Task: estimate the HISS result for a near-interface As dangling bond with two As-Ga back bonds in Al$_{2}$O$_{3}$/As-terminated GaAs(001) (0.7 Å into the GaAs from interface 1, the upper As-terminated (001) face of GaAs against Al2O3, total charge +1, reaction: As-H + H on an anion → bare As + H2) (remark: one path at one site in one model; the bonds that change differ from those named; not checked against measurements).
Answer: initial-state energy relative to an isolated neutral dangling bond, gas-phase H$_{2}$ and a hole at the valence-band maximum of GaAs 0.80 eV, relative TS energy (reference: neutral dangling bond alone + H$_{2}$ gas + hole at E$_{v}$ of GaAs) 1.13 eV and product-state energy referenced to the neutral dangling bond alone, gaseous H$_{2}$ and a hole at the valence band edge of GaAs -1.12 eV